rVV10 gives ordered MoS1.75Se0.25 (No. 8) (remark: doubtful) a mean electron effective mass of 0.68 electron masses.
r²SCAN gives ScMoN3 (No. 40) a mean electron effective mass of 1.00 electron masses.